Simulation summary

[RPBE] AlIrO4 in Cmmm, (010) surface: adsorption energy of OOH by RPBE = 4.32 eV, adsorption energy of OH less that of OOH by RPBE = -3.053 eV
[HSE06] Mg4Al6O12S in I-43m: calculated least direct gap = 5.53 eV